Simulation summary

nickel monosilicide [#62], B trapped at a vacancy of Ni, B with 4 Si and 1 Ni neighbors / r2SCAN meta-GGA / shortest B-Si interatomic distance 2.00 Å / shortest B-Ni interatomic distance 2.07 Å / distance from B to the nearest ideal Ni lattice site (vacant) 0.70 Å
interstitial B at the (011) twin boundary of C54-TiSi2, 3.53 solutes/nm², a < b < c setting / r2SCAN meta-GGA / d_min(B-Si) 1.99 Å / d_min(B-Ti) 2.47 Å / Bader charge of the B solute -2.39 e / change in grain boundary normal expansion with respect to the clean boundary 0.13 Å
TiSi [Pnma], interstitial B, most stable site, B next to 2 Si and 4 Ti / r2SCAN meta-GGA / shortest B-Si interatomic distance 1.99 Å / shortest B-Ti interatomic distance 2.08 Å / separation of the boron atom from the closest ideal B-neighboring titanium lattice site 1.85 Å